DFT results

When carbon substituting for oxygen together with added fluorine near the amorphous HfO₂/amorphous In₂O₃ interface (2.3 angstroms inside the In₂O₃ (amorphous) from interface 1) is calculated with HISS (remark: one site in one model; includes a wider rearrangement of the stack; a lower state of another sort isn't counted; an unsure charge correction; not checked against measurements), the passivation reaction energy referenced to F₂ molecules, with the Fermi level at mid-gap of amorphous In₂O₃ (negative = exothermic) is -2.11 eV and the reaction energy of passivation by HF with release of 1/2 H₂, Fermi level at midgap of amorphous In₂O₃ (negative = exothermic) is 0.93 eV.

When a C atom (bonded to O and Mo, and to N of the surface; C-O 1.29 Å, C-Mo 2.20 Å, C-surface N 1.44 Å) of intact adsorbed Mo(CO)6 on bare AlN (10-10) substrate (θ = 1.08 nm⁻²) is calculated with HSE06 ΔSCF on r2SCAN+rVV10 geometries (remark: not checked against measurements; a bond of the surface opens; less sure, as electrons probably drifted into a level that the hole pulls down), the C 1s XPS chemical shift vs. C bonded to O and Mo in gaseous molybdenum hexacarbonyl is -2.32 eV.

We ran PBE0-D3(BJ)/SMD//B3LYP-D4 on the breaking of the In-P bond in a cluster model of InP, In(OH)₂(H₂O)-PH₂, on reaction with OH⁻ in the aqueous phase (4 more waters included explicitly, 1 mol dm⁻³ etchant, proceeds by hydrolysis) (remark: this method missed its lab check; the change with temperature is unreliable; the metal has fewer neighbors than in many solids, so may react far more easily than its film; the metal may hold too few waters; ωB97M-V's barriers on metals are below measured ones) and found that its log10 of the Eyring rate constant per bond (s⁻¹) at 80 °C and 1 M etchant is -3.0.

When the band of the antisymmetric C-H stretch of CH3 bonded to C (one mode per cell) at the reacting site before the step Et* + H* → C2H6 (earlier: C2H6 dissociates at a bond to H) on clean Rh(111) (1.0 nm² supercell) is calculated with r2SCAN+rVV10, the mean bond distance of the stretching bonds is 1.092 Å and the interatomic force constant along the bond axis, from the Cartesian Hessian is 30.2 eV/Å².

We ran LDA on Zr-doped wurtzite AlN with Zr on 6.25% of cation sites and charge-compensating vacancies on 2.08% of cation sites (uniform switching path through layered-hexagonal, (0001) film, ε_biax = +3%, one quasirandom Al₄₄Zr₃N₄₈ cell) (remark: not checked against measurements) and found that its ferroelectric switching barrier is 109.7 meV per formula unit, its energy difference between the reversed and initial states at fixed dopant positions is 0.1 meV per formula unit and its spontaneous polarization Ps (half the switched charge along c) is 108.4 μC/cm2.

When a Cl atom (bonded to Si, and to Ir of the surface) of intact adsorbed SiMe2Cl2 on clean Ir(111) (θ = 0.98 nm⁻²) is calculated with PBEsol ΔSCF on r2SCAN+rVV10 geometries (remark: its lab check passed, but had no case like this; at best metastable, as a reacted form is lower), the Cl 2p3/2 BE (vs. EF, one-point calibration to experiment) is 199.26 eV.

When a Ge vacancy near the interface of HfO2 on Ge(001) (1.8 Å into the Ge from interface 1, the upper (001) face of Ge against HfO2, at a site bonded to 4 Ge, Fermi level at the VBM of Ge, against Ge) is calculated with HSE06 (remark: one site in one model; the defect moves or rebonds away from this site; includes a wider rearrangement of the stack; not checked against measurements), the defect formation energy in charge state +4 is -2.31 eV, the defect formation energy in charge state +3 is -2.35 eV and the defect formation energy in charge state +2 is -2.31 eV.

When the Al–Cl scission step Al(N(CH₃)₂)3Cl* → Al(N(CH₃)₂)3* + Cl* on the Al/Cu termination of η2-CuAl(001) (axes b < c < a) is calculated with RPBE//rev-vdW-DF2, the Ea from the adsorbed reactant is 0.80 eV.

When a C atom (in C8H11O2Si; bonded to 3 H and O; one of 2 alike) of the adsorbed product of the step O-H* + SiPh(OMe)3 → O-SiPh(OMe)2* + MeOH on OH-terminated amorphous SiO₂ (4.1 OH nm⁻²) (θ = 0.69 nm⁻²) is calculated with PBEsol ΔSCF on r2SCAN+rVV10 geometries (remark: not checked against measurements; one small patch, and a learned potential made the glass; the surface is metastable, as it has a lower form; the product may have lower forms), the ΔEb C 1s relative to C bonded to 3 H and O in phenyltrimethoxysilane vapor is 0.24 eV.

We ran HSE06 ΔSCF on r2SCAN+rVV10 geometries on a C atom (bonded to 2 H, C and S) of intact adsorbed EtSH on C-type (bixbyite) In₂O₃(111) without adsorbates (θ = 0.56 nm⁻²) (remark: not checked against measurements; at best metastable, as a reacted form is lower) and found that its C 1s BE shift from C bonded to 2 H, C and S in gaseous EtSH is -0.22 eV.

When an In atom (with a share of the trapped electrons; neighbours O at 2.24, 2.24, 2.27, 2.35 and 2.36 Å; nearest metal In at 2.97 Å; 2.15 Å from the defect) at an O vacancy (charge 0; the missing O was bonded to 4 In; nearest metals In at 1.6 Å, In at 2.2 Å, In at 2.2 Å, In at 2.6 Å and In at 3.6 Å) in amorphous ternary oxide containing indium and gallium in a mole ratio of 2 to 1 is calculated with HSE06 ΔSCF on r2SCAN geometries (remark: not checked against measurements; a learned potential made the glass), the In 3d chemical shift in binding energy, referenced to the average of all In sites in the defect-free film is -0.01 eV.

We ran r2SCAN on HSE06 geometries on the Y(Al)–Mg(Al) pair in alpha-Al₂O₃ (charge +1, spin 1, about C1 symmetry, nucleus: Al with 6 O at 1.80 to 2.13 Å, 2.13 Å from the atom with the most spin) and found that its aluminum-27 nuclear quadrupole coupling eQV_zz/h is 6.44 MHz and its Voronoi spin population of the atom is -0.012 electrons.

When a Zn atom (bonded to 5 O; to 4 O without the defect; 2.87 Å from the defect) at interstitial H (charge -1; as a hydroxyl; nearest metals Ga at 2.5 Å, Zn at 2.7 Å, Ga at 2.8 Å, Zn at 2.9 Å and In at 2.9 Å) in amorphous oxide with a metal composition of In:Ga:Zn = 1:3:6 is calculated with HSE06 on r2SCAN geometries (remark: such values missed their lab check; a learned potential made the glass; metals trap two of the electrons, and in HSE06 such forms are almost never as stable as charge +1; includes a lasting rearrangement of the glass), the electric quadrupole interaction constant C_Q(⁶⁷Zn) is 21.6 MHz.

We ran r2SCAN on a Zn atom (bonded to 4 O; 3.85 Å from the defect) at an O vacancy holding two H (charge 0; as two H on metals; the missing O was bonded to 4 In; nearest metals In at 2.2 Å, In at 2.3 Å, In at 2.4 Å, In at 2.8 Å and Zn at 3.0 Å) in amorphous oxide with a metal composition of In:Ga:Zn = 2:1:3 (remark: not checked against measurements; a learned potential made the glass; with the core hole its sign may differ) and found that its initial-state Zn 1s binding energy relative to the average for zinc in the defect-free film is -0.51 eV and its defect-induced initial-state shift in the Zn 1s binding energy of the same atom is 0.07 eV.

When Be on Ga's site in beta-Ga2O3 (C2/m) (on the Ga site with 4 O neighbours at a mean 1.84 Å, net spin 2 μB at charge +1 and 1 μB at charge 0) is calculated with HISS (remark: the same atoms are lower as another defect; such barriers missed their lab check, and real ones can be far lower), the ΔEb for e⁻ capture (Marcus), initial charge state +1 is 1.23 eV.

When the gas-phase protolysis Al(CH₃CH(CH₃)O)(CH₃)₂ + HBr → Al(CH₃CH(CH₃)O)(CH₃)Br + CH₄ is calculated with r2SCAN-D4//ωB97X-D3(BJ) (remark: the same calculation in ωB97M-V missed its lab check on activation energies), the activation enthalpy at 298 K relative to the separated reactants on the singlet surface is -12.3 kJ/mol.